TPSS gives silver incorporated on the magnesium sublattice in antifluorite dimagnesium plumbide (sublattice concentration 1/16) a N(E) within ~0.4 eV of EF of 0.179 states/eV per atom.

DFT-PBEsol gives ordered LaNiGe0.5Si0.5 (11-20) [P-6m2] (8.1 Å thin film) a work function Φ of 3.7 eV.

MS1 gives L12 Pd3Y (1 1 1) (9.4 Å thin film) a N(E) within ~0.2 eV of EF of 0.549 states/eV per atom.

DFT (r2SCAN) gives vacancy-ordered double perovskite cesium hexabromotellurate (1 1 1) [Fm-3m] (12.6 Å thin film) an EA of 3.8 eV.

DFT (r2SCAN) gives cadmium incorporated on the copper sublattice in roquesite (copper indium disulfide) (with 25% cadmium) a calculated electronic gap between occupied and empty levels of 0.000 eV.

hybrid DFT (HSE06) predicts that a neutral tin-on-zirconium antisite defect (8-fold site) in Sn3Zr5C [P6_3/mcm] (36 atoms/cell) (remark: doubtful: the average over energy may be far from the value at the Fermi level itself, and can even change the other way) has a N(E) within ~0.4 eV of EF of 0.384 states/eV per atom.

PET-OMat-S (machine-learned potential) predicts that S substituting for Se in Y5NiSe4 [I4/m] (1 in 12) has a substitutional energy of -0.4 eV.

HISS gives ZrS2 [R-3m] a calculated bandgap energy of 2.1 eV. Experiment gives ZrS2 (1T, P-3m1) a band gap of 1.68 eV.

MS0 predicts that I substituting for Te (site 1 of 5) in Hf3ZrSe3Te5 [P3m1] (1 in 20) has a N(E) within ~0.4 eV of EF of 0.254 states/eV per atom.

DFT (r2SCAN) gives PdPt2CaSr3 [R3m] a cell volume per atom of 27 Å^3/atom.

rev-vdW-DF2 gives the (010) surface of HfZrGe2 [Pmc21] (16.0 Å film) a calculated bandgap energy of 0.0 eV.

DFT (LDA) predicts that ilmenite-type sodium manganese trichloride (10-11) (10.8 Å thin film) has an EA of 3.7 eV.

DFT (r2SCAN) predicts that Cd4BeTe5 [Imm2] has a me* of 0.12 m_e.

MACE-MPA-0 (machine-learned potential) gives a neutral Si vacancy in Ti8PdSi2Sb4 [C2] (30-atom cell, from the pure elements) a ΔEf of 3.3 eV.

PET-OMAD-S+D3(BJ) (machine-learned potential) gives PdBa2S [Imma] a cell volume per atom of 31 Å^3/atom.

SevenNet-0 (machine-learned potential) gives MgLiBN2 (1 0 0) [I-4m2] (11.3 Å thin film) a surface formation energy of 0.6 J m⁻².

DFT (LDA) predicts that a neutral Sc vacancy in Sc2AsTe [P63/mmc] (32-atom cell) (remark: doubtful: the average over energy may be far from the value at the Fermi level itself, and can even change the other way) has a N(E) within ~0.4 eV of EF of 0.418 states/eV per atom.

BEEF-vdW gives the (11-20) surface of CaAuAs [P-6m2] (6.5 Å film) (remark: doubtful: it includes the strain energy of another functional's geometry) a surface formation energy of 0.7 J m⁻².

hybrid DFT (HSE06) gives Bi substituting for Ga in chalcopyrite CuGaTe2 [I-42d] (1 in 8) a calculated largest energy gap near the Fermi level of 0.933 eV and a calculated electronic gap between occupied and empty levels of 0.933 eV. As measured, undoped CuGaTe2 (chalcopyrite, I-42d) has a band gap of 1.24 eV (direct).

DFT-PBEsol gives Pd8As2P [C2/m] a Debye temperature derived from elastic moduli of 221.6 K.

DFT (r2SCAN) predicts that Sn3AlCa4 [C2/c] has a unit cell dimension a of 13.56 angstrom, a unit-cell parameter b of 12.17 angstrom and a lattice parameter c of 5.980 angstrom.

DFT (LDA) gives CoIr4 (1 1 0) [I4/m] (12.6 Å thin film) a magnetic moment of 0.2 Bohr magnetons per atom.

rev-vdW-DF2 predicts that MoVS2Se2 [Cm] has a magnetic moment of 0.1 Bohr magnetons per atom.

DFT (r2SCAN) gives Nb4VMo3Cr16 [P-43m] a cell volume per atom of 13 Å^3/atom.

DFT-PBEsol gives Ag3Sc2 [I4/mmm] a N(E) within ~0.4 eV of EF of 0.693 states/eV per atom.

HSE06+D3 predicts that a two-dimensional structure of ordered MoS0.5SeTe0.5 [Cm] (4 monolayers) has a calculated minimum direct band gap of 1.256 eV.

DFT-PBEsol gives Co5RhRu3 [Fmm2] a magnetic moment of 0.0 Bohr magnetons per atom.

DFT (r2SCAN) gives Sn2GaNiAg2La3 [Amm2] a cell volume per atom of 24 Å^3/atom.

DFT (r2SCAN) gives a neutral nitrogen-on-carbon antisite defect in Nb2CN [P-6m2] (32 atoms/cell) a N(E) within ~0.4 eV of EF of 0.364 states/eV per atom.

DFT (LDA) predicts that ZnAuPdMg (1 1 0) [F-43m] (11.1 Å thin film) has a work function Φ of 4.6 eV.

DFT-PBEsol predicts that Fe substituting for W in ZrNbW4 [F-43m] (1 in 16) has a N(E) within ~0.4 eV of EF of 0.745 states/eV per atom.

DFT-PBEsol gives AlGa4N3P2 [C2] a me* of 0.14 m_e.